Simulation summary

| Crystal | System | Functional | Remark | Result |
|---|---|---|---|---|
| β-Ga2O3(010), hydroxylated, terminal OH 5.8 nm⁻², bridging OH 5.8 nm⁻² | reaction O-H* + WF6 → O-WF5* + HF (first ligand exchange), 1.37 nm² surface cell | ωB97M-V//r2SCAN+rVV10 | not checked against measurements; a more strongly bound state lies off this path | adsorption energy before reaction, E(adsorbed) − E(separated) -1.09 eV |
| β-ZrF4(100) with one added ZrF4 unit | ligand transfer F* + SiCl4 → Cl* + SiFCl3, which hands Cl to the added Zr atom (originally bonded to 6 F; already with 2 Cl in place of as many F), 1.54 nm² cell | RPBE//r2SCAN+rVV10 | not checked against measurements | E_ads of the reactant prior to reaction (more negative = stronger binding) 0.77 eV; reaction energy with products still adsorbed, relative to the separated reactants 1.33 eV; net reaction energy including product desorption, relative to the separated reactants, for the lowest-energy surface form found -0.15 eV |
| (101)-oriented alpha-cristobalite SiO2 with a silanol number of 4.9 OH/nm2 (all single silanols) | reaction O-H* + Al2Me6 → O-Al2Me5* + CH4 (first ligand exchange), 1.63 nm² supercell | rev-vdW-DF2//r2SCAN+rVV10 | not checked against measurements | E(pre-reaction complex) − E(surface) − E(gas-phase reactant) -0.58 eV; energy of the separated products relative to the separated reactants -2.33 eV; energy of reaction ΔE_r at the most favourable site studied (reactants and products both separated) -2.53 eV; relative energy of the adsorbed product state before desorption (separated reactants = 0) -2.47 eV; desorption energy E_des of the gaseous product 0.14 eV |
| Si0.5Ge0.5(100)-(2×1), with one F on each dimer atom | etch step F2(g) → F (on a further Ge and a further Ge) + F (on the site's own Ge), with the surface's Ge-Ge and Ge-F parted, and Ge-F formed (the first reaction of F2 near the Ge-Ge back bond of (*Ge)(*Si)GeF2; once the site has reacted with 1 F2), at a site with one Ge that starts bonded to F at 1.72, F at 1.78, Si at 2.40 and Ge at 2.43 Å, 1.22 nm² cell | RPBE//r2SCAN+rVV10 | not checked against measurements; one random arrangement of the alloy | E_ads = E(surface + reactant) − E(surface) − E(reactant) 0.20 eV; E_rxn (product minus isolated reactants) -4.46 eV |